Simulation summary

technetium arsenide (TcAs4) (Cc, No. 9); r²SCAN; bulk modulus 116 GPa
yttrium magnesium zirconium telluride (Y2MgZrTe6) (P2, No. 3), spin polarisation off; r2SCAN+rVV10; density 5.43 g/cm³; cohesive energy 4.46 eV/atom